Calculated properties

At the PBEsol ΔSCF on r2SCAN+rVV10 geometries level, an I atom (bonded to 3 Cu of the surface; one of 3 alike) of reacted GaI3 (split into GaI (on Cu) and 2 × I (on Cu)) on clean (111) surface of copper (coverage 1.14 per nm²) (remark: its lab check passed, but had no case like this; other products may be lower) shows an I 3d5/2 core-level binding energy relative to EF (calibrated against one experimental peak) of 619.43 eV.